the reaction CHCC* → CH* + C2* on Si/Ti-terminated Ti5Si3(0001) was studied in RPBE//rev-vdW-DF2 (remark: the program warned about an electronic state), where its reaction barrier measured from the adsorbed reactant equals 1.48 eV.
the second transition state in the aqueous cleavage of the Ge-Ge bond of GeH3-GeH3 (a cluster model of germanium) by water (helped by H3PO4) (3 further explicit waters, etchant at 1 mol/L, direct path with no adduct; at this point: 2 H transfers) was studied in B3LYP-D4/C-PCM, where its length of the Ge–Ge bond to the leaving group equals 6.505 angstrom and its abs(ν_imag) equals 734 cm^-1.
Within r2SCAN+rVV10, a zero-bias MIM junction of FE Hf0.5Zr0.5O2(111) (Pca2_1) with Ru(0001) on both sides (6 cation planes thick, ordered alloy, hcp Ru strained to fit the film, abrupt single-domain model, polarization counted from cubic fluorite, with Mo in place of all the outermost cations and 1 O added for each outermost cation at its top interface) (remark: not checked against measurements; rough, as the potential in the film isn't linear; such voltages were far off in lab checks, mostly with the wrong sign) is found to have a built-in voltage Vbi (top minus bottom electron barrier, D = 0) of 0.37 V.
One Kr atom in amorphous Si:H at 10 at.% H concentration (cell composition H12Si108) (most stable site in a single supercell, center 2.57 Å from the nearest unperturbed host atom, shortest guest–host distance d(Kr–H) = 2.68 Å) was studied in PBE0-D3(BJ) on r2SCAN+rVV10 geometries (remark: not checked against measurements; a learned potential made the glass), where its gas insertion energy E_ins (w.r.t. the free gas, negative for binding) equals -0.28 eV.
water attack on cluster-modeled SiGe (Ge(SiH3)(OH)2-SiH3) with Ge-Si bond rupture in aqueous solution (+4 explicit H2O, pure H2O, associative) was studied in LC-ωPBE-D3(BJ)/SMD//B3LYP-D4 (remark: this method missed its lab check; ωB97M-V's barriers for Ge and SiGe are far above those from measured etch rates), where its Gibbs free energy of activation ΔG‡ at 25 °C for the greatest climb from the reactants or any previously reached minimum equals 163.7 kJ/mol and its per-bond log10 TST rate (rate in s⁻¹) in water alone at T = 25 °C equals -15.9.
Within PBEsol, the band of the C-H stretch of CH bonded to two C and Ru (the higher in wavenumber of 2 such; 8 modes per cell) at the reacting site after the step RuCp2 → C10H9Ru* + H* (RuCp2 dissociates at a C-H bond of a ring) on Ir(111) with fcc-site O at one-quarter-monolayer coverage in a (2×2) arrangement (slab model with a cell area of 1.0 nm²) (remark: not checked against measurements; the product may have lower forms) is found to have an IIR per cell (E ⊥ surface) of 8.2 km/mol.
The F-F pair (F_O–F_O) in cubic Y2O3 (space group Ia-3, #206) (charge +1, spin 1/2, about C1 symmetry, nucleus: F with 4 Y at 2.28 to 2.49 Å, part of the defect, 2.32 Å from the atom with the most spin) was studied in HSE06 (remark: this charge is never the stable one; in a test radical the isotropic part was over 25% off the all-electron value), where its smallest-magnitude principal value of the ¹⁹F hyperfine tensor equals 195 MHz, its middle-magnitude ¹⁹F HFC tensor principal component equals 198 MHz, its principal value of A(¹⁹F) with the largest magnitude equals 279 MHz and its core-polarization contribution to the isotropic ¹⁹F hyperfine constant equals -14.2 MHz.
The O atom (of those within 4 Å) whose 1s level changes most at an O vacancy (charge 0) in low-density non-crystalline InGaZnO4 (mass density 5.24 g/cm³) was studied in r2SCAN with a full core hole (remark: such values missed their lab check; a learned potential made the glass; some sites aren't minima in HSE06; some sites include a lasting rearrangement of the glass), where its O K-edge XANES onset at 0.25 Mb (mean of the 5 sites with 1 In and 2 Ga nearest neighbours, broadened by 1 eV, energy scale aligned to the measured ZnO peak) equals 531.99 eV, its ⟨E_onset⟩ of the O K edge (mean of 8 sites coordinated to 1 In + 1 Ga + 1 Zn, σ_abs = 0.25 Mb, broadening 1 eV, aligned to exp. ZnO peak) equals 531.49 eV, its E_centroid (O K-edge XAS, 528–548 eV, 1 eV broadening, calibrated to expt. ZnO peak, avg. of 33 sites) equals 538.56 eV, its min E_centroid across 33 sites for O K-edge XAS (528–548 eV, 1 eV broadening, calibrated on the measured ZnO peak) equals 538.11 eV, its normalized first moment of the O K-edge XAS over 528–548 eV (1 eV broadening, energy axis aligned to the experimental ZnO peak, highest of 33 sites) equals 538.93 eV and its 1σ scatter in the centre of gravity of the oxygen K-edge absorption among 33 sites equals 0.23 eV.
The ligand transfer F* + Si(CH3)3(OCH3) → OCH3* + SiF(CH3)3, which hands OCH3 to a top Zn atom (originally bonded to 4 F and 1 O) on fluorinated wurtzite ZnO(10-10), with 11.9 F per nm² (1.34 nm² cell) was studied in RPBE//r2SCAN+rVV10 (remark: r2SCAN+rVV10 missed its lab check on barriers; a higher saddle may lie on the way; the surface is metastable, as it has a lower form), where its intrinsic barrier from the adsorbed state equals 0.47 eV, its transition-state energy relative to the separated reactants equals 1.32 eV, its reverse activation energy from the adsorbed products equals 1.08 eV and its overall barrier height with desorption, max(Ej − Ei) for state j after state i equals 1.32 eV.
The band of the O-H stretch of weakly hydrogen-bonded OH bonded to Hf and Si (one mode per cell) at the reacting site after the step B-O-H* + HfCl4 → B-O-HfCl3* + HCl (earlier: BCl3 binds at O-H and loses Cl as HCl, then H2O replaces the grafted group's Cl with OH, releasing HCl (twice)) on hydroxylated (101) face of α-cristobalite SiO2 with 4.9 OH nm⁻² present as single silanols (slab model with a cell area of 1.6 nm²) was studied in r2SCAN+rVV10 (remark: such values missed their lab check in r2SCAN+rVV10; the product may have lower forms; rough for a hydrogen-bonded group), where its anharmonic vibrational frequency in the Morse approximation equals 3395 cm^-1.
Within PBEsol, the band of the symmetric Al-O stretch of O bonded to three Al (mixed with the rock of CH3 bonded to Al; one mode per cell) at the reacting site after the step O-SiMe3* + AlMe3 → O-AlMe2* + SiMe4 (earlier: SiMe3(NMe2) binds at O-H and loses NMe2 as HNMe2) on (0001)-oriented α-Al2O3 with a hydroxylated surface (15.3 bridging OH sites/nm²) (slab model with a cell area of 1.4 nm²) (remark: the product may have lower forms) is found to have an average length of the bonds undergoing the stretching vibration of 1.812 angstrom.
Ge on Si's site next to P on Si's site in 4H-SiC (space group P63mc) (4H polytype, charge +1, Cs symmetry, atom: the defect's P, with 4 C as neighbours) was studied in RPBE at r2SCAN's lattice, where its Einstein wavenumber ν̃_E in the stiffest direction with the remaining atoms held fixed equals 515 cm^-1.